interstitial F in amorphous In-Ga-Zn oxide (In:Ga:Zn = 1:1:4), at a site where it rests at charge -1 as a fluoride ion, with F bonded to Ga at 2.05 Å, In at 2.22 Å, Fermi level at the conduction band minimum, against ½F2 by DFT-r2SCAN (remark: a learned potential made the glass; not checked against measurements; one site in one model; includes a lasting rearrangement of the glass) -> energy of formation for charge state -1 -3.13 eV
interstitial molecular O2 in amorphous indium zinc oxide (In:Zn = 2:1), cavity-adjacent position occupied in the 0 charge state by spin-triplet O2, both O atoms uncoordinated by metal, εF at the CBM, chemical potential taken from O2 gas by HSE06 (relaxed in HSE06) (remark: a learned potential made the glass; not checked against measurements, and a related check on crystals missed; without dispersion; one site in one model; the glass itself moved as HSE06 relaxed it) -> energy of formation for charge state 0 1.26 eV
CH2N on the (111) surface of molybdenum by optB88-vdW//rev-vdW-DF2 (remark: the same calculation in rev-vdW-DF2 missed its lab check) -> reaction energy to form it from the gases CH4, NH3 and H2 0.25 eV
Ru(cymene) adsorbed on Ru(10-15), cymene: p-cymene by r2SCAN+rVV10//rev-vdW-DF2 (remark: the same calculation in rev-vdW-DF2 missed its lab check) -> formation energy referenced to solid Ru and gas-phase CH4 and H2 6.62 eV
SiBrCH3/MoSi2(10-11) (hexagonal phase, Si termination) by RPBE//rev-vdW-DF2 (remark: the same calculation in rev-vdW-DF2 missed its lab check; some starts fell apart, so it may be short-lived) -> formation energy w.r.t. CH4(g) + SiH4(g) + HBr(g) + H2(g) -0.70 eV
surface-bound Hf(N(CH3)2)(NH3) on HfN (100), Hf/N-terminated by rev-vdW-DF2 (remark: this method missed its lab check; the program warned about an electronic state) -> formation energy relative to Hf(s), CH4(g), NH3(g) and H2(g) 0.81 eV
interstitial O in amorphous InGaZnO4 of low density (5.24 g/cm³), at a site where it rests at charge 0 as a peroxide ion, with O bonded to Ga at 1.94 Å, Ga at 1.97 Å, and O bonded to Zn at 1.97 Å, In at 2.34 Å, Fermi level at the conduction band minimum, against ½O2 by DFT-HSE06 (remark: a learned potential made the glass; not checked against measurements, and a related check on crystals missed; one site in one model) -> energy of formation for charge state 0 0.95 eV
cyclo[C(C)CHCHCHCH]* on Ir(111) by RPBE//rev-vdW-DF2 (remark: the same calculation in rev-vdW-DF2 missed its lab check) -> reaction energy of formation from gaseous CH4 and gaseous H2 7.98 eV
amorphous gallium zinc oxide (2:1 Ga:Zn) with one O replaced by N, site: O, original coordination: 2 Ga (1.85, 2.03 Å) + 2 Zn (2.12, 2.15 Å), Fermi level: CBM, reference states: ½N2 and ½O2 by HISS (remark: a learned potential made the glass; not checked against measurements, and a related check on crystals missed; a single hole may be bound too weakly; one site in one model) -> energy of formation for charge state 0 4.75 eV
vacant O site near the interface of SiO2 on the (001) surface of Si0.75Ge0.25 strained to Si, 0.2 Å into the Si0.75Ge0.25 from interface 2, at a site bonded to 2 Si, Fermi level at the VBM of Si0.75Ge0.25, against O2 molecules by DFT-r2SCAN (remark: one site in one model; not checked against measurements) -> formation energy for a defect charge of +2 7.80 eV, formation energy for a defect charge of 0 5.42 eV
Ir(cod) adsorbed on Si-terminated IrSi(011) (axes b < a < c), cod: 1,5-cyclooctadiene by RPBE//rev-vdW-DF2 (remark: the same calculation in rev-vdW-DF2 missed its lab check) -> formation energy referenced to solid Ir and gas-phase CH4 and H2 8.54 eV
Al(CH3CH(CH2)CH3)2Cp adsorbed on Al-terminated Al3Ta(110) by RPBE//rev-vdW-DF2 (remark: the same calculation in rev-vdW-DF2 missed its lab check; some starts fell apart, so it may be short-lived) -> formation energy relative to gas-phase Al(CH3CH(CH2)CH3)2Cp 0.80 eV, formation energy referenced to solid Al and gas-phase CH4 and H2 13.65 eV
PO adsorbed on Si-terminated PtSi(011) (axes b < a < c) by rev-vdW-DF2 (remark: this method missed its lab check) -> reaction energy to form it from the gases H2O, PH3 and H2 -1.26 eV
atomic H adsorbed on Al/Ni-terminated NiAl(110) precovered with 8.5 Cl per nm², 0.94 nm² cell by RPBE//rev-vdW-DF2 (remark: the same calculation in rev-vdW-DF2 missed its lab check on clean surfaces) -> H2(g)-referenced formation energy 0.40 eV, E_ads − E_ads(clean surface), positive if weaker 0.57 eV
O at an interstitial site in amorphous In-Zn oxide (In:Zn = 5:1 at. ratio), at a site where it rests at charge 0 as a peroxide ion, with O bonded to In at 2.19 Å, In at 2.26 Å, In at 2.37 Å, and O bonded to In at 2.18 Å, Zn at 2.20 Å, In at 2.23 Å, Fermi level at the conduction band minimum, against ½O2 by HSE06 (relaxed in HSE06) (remark: a learned potential made the glass; not checked against measurements, and a related check on crystals missed; one site in one model; a lower form of another sort isn't counted) -> energy of formation for charge state -1 0.51 eV
SiH2SiH2 on tetragonal WSi2(112) with Si termination by RPBE//rev-vdW-DF2 (remark: the same calculation in rev-vdW-DF2 missed its lab check; some starts fell apart, so it may be short-lived) -> reaction energy of formation from gaseous SiH4 and gaseous H2 -0.68 eV
CH3CH(CH)CH3 adsorbed on Al-terminated γ-TiAl(110) by r2SCAN+rVV10//rev-vdW-DF2 (remark: the same calculation in rev-vdW-DF2 missed its lab check; the slab's lower magnetic state isn't used) -> reaction energy of formation from gaseous CH4 and gaseous H2 2.72 eV
CH3CH2CH2 adsorbate on (021)-oriented C49 TiSi2 terminated by its Si plane (lattice constants a < c < b) by RPBE//rev-vdW-DF2 (remark: the same calculation in rev-vdW-DF2 missed its lab check) -> reaction energy of formation from gaseous CH4 and gaseous H2 1.90 eV
Mo(NH3)(CO)5 adsorbed on Mo/N-terminated β-Mo2N(001) by rev-vdW-DF2 (remark: this method missed its lab check) -> E_form (ref. Mo(s), CH4(g), H2O(g), NH3(g), H2(g)) 5.28 eV
CH2C(C)NH2 on the (0001) surface of cobalt by rev-vdW-DF2 (remark: this method missed its lab check) -> reaction energy to form it from the gases CH4, NH3 and H2 3.16 eV
N on O's site in amorphous In-Ga-Zn oxide (In:Ga:Zn = 1:1:2), at an O site originally bonded to Zn at 1.97 Å, In at 2.12 Å, In at 2.17 Å, In at 2.30 Å, Fermi level at the conduction band minimum, against ½N2 and ½O2 by HISS (remark: a learned potential made the glass; not checked against measurements, and a related check on crystals missed; a single hole may be bound too weakly; one site in one model) -> energy of formation for charge state 0 4.93 eV
CH3CH(CH3)NCCHN adsorbed on Al/Co-terminated CoAl(110) by optB88-vdW//rev-vdW-DF2 (remark: the same calculation in rev-vdW-DF2 missed its lab check) -> reaction energy to form it from the gases CH4, NH3 and H2 4.29 eV
CH3CH(CH)OH on the (111) surface of rhodium by r2SCAN+rVV10//rev-vdW-DF2 (remark: the same calculation in rev-vdW-DF2 missed its lab check; some starts fell apart, so it may be short-lived; the slab's lower magnetic state isn't used) -> reaction energy to form it from the gases CH4, H2O and H2 2.23 eV
SiHI adsorbed on Si-terminated Mo5Si3(110) by optB88-vdW//rev-vdW-DF2 (remark: the same calculation in rev-vdW-DF2 missed its lab check) -> reaction energy to form it from the gases SiH4, HI and H2 -1.85 eV
CNH adsorbed on Al/Ir-terminated IrAl(110) by r2SCAN+rVV10//rev-vdW-DF2 (remark: the same calculation in rev-vdW-DF2 missed its lab check) -> reaction energy to form it from the gases CH4, NH3 and H2 1.65 eV
an interstitial O2 molecule in amorphous In-Ga-Zn oxide (In:Ga:Zn = 3:1:1), at a site beside a void where it rests at charge 0 as a triplet O2 molecule, with O bonded to In at 2.59 Å, and O bonded to no metal, Fermi level at the conduction band minimum, against O2 gas by HISS (remark: a learned potential made the glass; not checked against measurements, and a related check on crystals missed; without dispersion; one site in one model; includes a lasting rearrangement of the glass) -> energy of formation for charge state -1 0.11 eV, energy of formation for charge state -2 -0.51 eV
CHCHNH2 adsorbed on Si-terminated NiSi2(111) by optB88-vdW//rev-vdW-DF2 (remark: the same calculation in rev-vdW-DF2 missed its lab check) -> reaction energy to form it from the gases CH4, NH3 and H2 2.03 eV
interstitial molecular O2 in amorphous indium zinc oxide (In:Zn = 1:1), at a site beside a void where it rests at charge 0 as a triplet O2 molecule, with O bonded to Zn at 2.39 Å, and O bonded to Zn at 2.46 Å, Fermi level at the conduction band minimum, against O2 gas by HSE06 (relaxed in HSE06) (remark: a learned potential made the glass; not checked against measurements, and a related check on crystals missed; without dispersion; one site in one model) -> energy of formation for charge state 0 1.42 eV, energy of formation for charge state -1 0.78 eV
CH2OH on the (111) surface of copper by RPBE//rev-vdW-DF2 (remark: the same calculation in rev-vdW-DF2 missed its lab check) -> reaction energy to form it from the gases CH4, H2O and H2 2.64 eV
Ti(NH3)I2 adsorbate on the N/Ti-terminated TiN(100) facet by rev-vdW-DF2 (remark: this method missed its lab check) -> formation energy relative to Ti(s), HI(g), NH3(g) and H2(g) -4.58 eV
CHCHCHC adsorbed on Al-terminated Al3Ti(110) by optB88-vdW//rev-vdW-DF2 (remark: the same calculation in rev-vdW-DF2 missed its lab check) -> reaction energy of formation from gaseous CH4 and gaseous H2 4.38 eV
NH adsorbed on Al/Sc-terminated Al3Sc(111) by rev-vdW-DF2 (remark: this method missed its lab check) -> reaction energy of formation from gaseous NH3 and gaseous H2 -1.20 eV